The etch step (*Si)GeI3 + H2O(g) → *SiH + GeI3(OH)(g) (H2O breaking the last Ge-Si back bond) on Si(111), with one H on each top Si atom (1.15 nm² cell) was studied in r²SCAN+rVV10 (remark: a structure isn't fully relaxed), where its zero-point correction to the activation barrier (from the adsorbed state) equals -0.04 eV and its zero-point correction to the transition-state energy (relative to the separated reactants) equals 0.00 eV. The etch step *HfF4 + *O + HF(g) + HF(g) → *HfF4-F + *O-H + HF(g) (HF splitting its H-F bond over HfF4 and O, with a second HF as the proton's relay) on fluorine-terminated m-HfO₂(1̄11) with a F surface density of 18.3 nm⁻² (bonded neighbors of one Hf in the initial state: O (1.96, 1.98, 2.22 Å), F (2.01, 2.05, 2.14, 2.34 Å), lateral cell area 1.31 nm²) was studied in r²SCAN+rVV10 (remark: the surface is metastable, as it has a lower form), where its zero-point correction to the activation barrier (from the adsorbed state) equals -0.07 eV, its zero-point correction to the transition-state energy (relative to the separated reactants) equals 0.09 eV, its zero-point correction to the co-adsorption energy of both molecules before reaction equals 0.16 eV and its zero-point correction to the reaction energy (from the separated reactants to the separated products) equals 0.11 eV. Within r²SCAN+rVV10, the reaction O-H* + SiBr4 → O-SiBr3* + HBr (first ligand exchange) on hydroxylated α-Al₂O₃(0001), with 15.3 bridging OH per nm² (periodic cell with a 1.37 nm² cross section) is found to have a zero-point correction to the activation barrier (from the adsorbed state) of -0.04 eV, a zero-point correction to the transition-state energy (relative to the separated reactants) of -0.03 eV, a zero-point correction to the adsorption energy before reaction of 0.01 eV and a zero-point correction to the reaction energy (from the separated reactants to the separated products) of -0.14 eV. The reaction OH* + H2S → SH* + H2O (surface group's replacement) on wurtzite ZnO(0001) with a bridging hydroxyl coverage of 5.6 OH/nm² (1.08 nm² slab cell) was studied in r²SCAN+rVV10 (remark: the polar slab has an unscreened field; the saddle covers only a later part of the step), where its zero-point correction to the activation barrier (from the start of the path) equals -0.06 eV and its zero-point correction to the transition-state energy (relative to the separated reactants) equals 0.13 eV. The etch step *GaBr + HBr(g) → *GaBr-Br + H (on 1 Sb), where Br is shared with Ga (HBr splitting its H-Br bond; once the site has reacted with 1 HBr) on clean GaSb(110) surface (periodic slab with a lateral area of 1.58 nm²) was studied in r²SCAN+rVV10 (remark: the molecule first splits at other atoms; the saddle covers only a later part of the step), where its zero-point correction to the activation barrier (from the start of the path) equals -0.01 eV and its zero-point correction to the transition-state energy (relative to the separated reactants) equals 0.03 eV. Within r²SCAN+rVV10, the etch step (*O)SiF3 + SF4(g) → *OSF3 + SiF4(g) (SF4 breaking the last Si-O back bond; once the site has reacted with 1 HF) on α-quartz SiO2(0001) with 9.7 geminal silanols per nm² (1.44 nm² cell) (remark: the saddle may be that of another motion) is found to have a zero-point correction to the activation barrier (from an intermediate) of -0.02 eV and a zero-point correction to the transition-state energy (relative to the separated reactants) of 0.02 eV. The reaction Al(CH3)3(g) + NH2* → NH(Al(CH3)2)* + CH4(g) (exchange with a surface group; the two bonds swap partners) at a surface In atom on otherwise clean InN(101̄0) surface (neighbouring N site occupied by H, cell area 1.61 nm²) was studied in r²SCAN+rVV10 (remark: the surface rearranged as it relaxed), where its zero-point correction to the activation barrier (from the adsorbed state) equals -0.14 eV, its zero-point correction to the transition-state energy (relative to the separated reactants) equals -0.07 eV, its zero-point correction to the adsorption energy before reaction equals 0.07 eV and its zero-point correction to the reaction energy (from the separated reactants to the separated products) equals 0.00 eV. Within r²SCAN+rVV10, the etch step (*O)2Si(OH)2 + H2O(g) → (*O)Si(OH)3 + *OH (H2O breaking the Si-O back bond; once the site has reacted with 1 H2O) on amorphous Si₂N₂O surface with 1.7 NH₂/nm², 3.4 OH/nm² and 3.4 NH/nm² (scission of the 1.60 Å bond at the Si with starting Si-O bonds of 1.60, 1.63, 1.63 and 1.63 Å, in-plane cell area 1.18 nm²) (remark: one patch of a glass that a learned potential made; one site of one small amorphous model; the surface is metastable, as it has a lower form) is found to have a zero-point correction to the activation barrier (from the adsorbed state) of -0.10 eV, a zero-point correction to the transition-state energy (relative to the separated reactants) of 0.02 eV and a zero-point correction to the adsorption energy before reaction of 0.12 eV.